| Crystal | System | Theory | Remark | Adsorption-induced change in the spin magnetic moment of the ferromagnetic slab [μB per molecule] |
|---|---|---|---|---|
| clean Co(0001) single-crystal surface | ordered monolayer of the phosphonic acid C6H7O3P (R-PO(OH)2 → RPO3* + H2, R = phenyl), grafting density 4.76 molecules/nm², 2 per simulation cell | optB88-vdW on rev-vdW-DF2 geometries | not checked against measurements; uncertain by about 0.2 μB | 0.5 |